Density, by material and method

Fe3Al (Fm-3m)
- calculated, GGA-PBE: 6.83 g/cm³
- calculated, OFR2: 7.01 g/cm³
- calculated, GGA-PBEsol: 7.119 g/cm³
- calculated, r²SCAN: 6.67 g/cm³
- calculated, derived from the RPA on the volume (on r2SCAN's orbitals): 6.47 g/cm³
- expt.: 6.72 g/cm³

AgFeS2 (I-42d)
- calculated, r²SCAN: 4.55 g/cm³
- calculated, r2SCAN+rVV10: 4.63 g/cm³
- calculated, GGA-PBE: 4.58 g/cm³
- expt.: 4.63 g/cm³ (lenaite, tetragonal, from X-ray cell)
- expt.: 4.53 g/cm³ (chalcopyrite)
- expt.: 4.6 g/cm³ (lenaite)

CsSnS3 (P-1)
- calculated, r2SCAN+rVV10: 3.83 g/cm³
- calculated, GGA-PBEsol: 3.705 g/cm³
- calculated, HSE: 3.477 g/cm³
- calculated, r²SCAN: 3.56 g/cm³
- calculated, rev-vdW-DF2: 3.81 g/cm³
- expt.: 3.78 g/cm³ (triclinic, single crystal, calculated from X-ray cell)

Ca2(CO3)F2 (Pbcn)
- calculated, r2SCAN+rVV10: 3.23 g/cm³
- calculated, r²SCAN: 3.17 g/cm³
- expt.: 3.1 g/cm³ (brenkite, specific gravity)
- expt.: 3.126 g/cm³ (brenkite, calculated from X-ray cell)